Simulation summary

## tantalum-doped WS2 with a dopant concentration of 10^20.4 cm⁻³, grown at 950 °C and anion share 0.3
r2SCAN results
remark: an upper limit
log10 of the compensating charge per cm³: 12